Calculated properties

Calculations on CsNaPdH2 [I4mm] (-1.5% biaxial strain in the (001) plane) with r²SCAN+D3(BJ)-ATM yield an energy relative to the unstrained structure of 1.245 meV per atom and a direction-averaged in-plane stress σ_ip (positive for tension) of -0.623 GPa.